[r2SCAN+D4] Sr₃P₂ (strontium phosphide) (P3̄m1, no. 164) (remark: doubtful: it includes the strain energy of another functional's geometry): enthalpy of formation = -1.2 eV atom⁻¹; vs observed: Sr3P2 (phase not stated): formation enthalpy -152 kcal/mol, or -1.32 eV/atom (298 K)
[HISS] TaNbSb₂O₁₀ (Amm2, no. 38): lowest optical phonon frequency at Γ (imaginary shown as negative) = 73.81 1/cm
[HSE06 hybrid DFT] SrCaLa₂Au (P4/mmm, no. 123): electronic DOS in a window of about ±0.2 eV centered on the Fermi energy = 1.260 states/eV per atom
[r2SCAN meta-GGA] TeO3 (R-3c), +2% uniaxial strain along [0001] (remark: without LO-TO splitting): maximum zone-center phonon frequency (no LO-TO splitting) = 833 1/cm
[PET-MAD-S 1.6 (machine-learned potential)] MgTi₄InN₂ (P6̄m2, no. 187): elastic tensor component C44 = 66.37 GPa, VRH Poisson's ratio = 0.232, speed of sound (longitudinal, polycrystalline) = 6.475 km s⁻¹, isotropic aggregate V_S = 3.827 km s⁻¹, Debye temperature from elastic constants = 517.8 K
[MACE-MPA-0 (machine-learned potential)] CrMo₂Fe₆Si₃ (Immm, no. 71): modulus of rigidity (Hill average) = 75.64 GPa, isotropic Young's modulus in the Voigt–Reuss–Hill (VRH) scheme = 206.5 GPa, highest Γ-point phonon frequency of the simulation cell = 344.1 1/cm, VRH Poisson's ratio = 0.365, speed of sound (longitudinal, polycrystalline) = 6.667 km s⁻¹, isotropic aggregate V_S = 3.076 km s⁻¹
[DFT (PBEsol)] ordered Mg₀.₂Cd₀.₈Te (I4̄m2, no. 119): harmonic mean of the directional hole effective masses = 0.199 m0, modulus of rigidity (Hill average) = 13.55 GPa, isotropic Young's modulus in the Voigt–Reuss–Hill (VRH) scheme = 36.55 GPa, elastic tensor component C11 = 62.44 GPa, elastic tensor component C12 = 24.00 GPa
[MACE-MPA-0 (machine-learned potential)] ZrRuFeSn (F4̄3m, no. 216), +1.6% uniaxial strain along [110]: volume = 16 Å^3/atom